Calculated properties

When the potassium samarium oxide KSmO2 [R-3m] is calculated with r2SCAN+rVV10, the crystallographic density Dx is 5.46 g/cc and the E_compound − E_competing phases is -141 meV per atom. Experimentally, it has a density of 5.43 g/cm³ (α-NaFeO2 type, powder, directly measured, not X-ray density). When the lithium cobalt boride LiCoB4 [Pbam] is calculated with r2SCAN, the crystallographic density Dx is 3.73 g/cc, the E_compound − E_competing phases is 131 meV per atom, the cohesion energy is 5.33 eV atom⁻¹ and the density of states at the Fermi energy is 0.32 per eV per atom.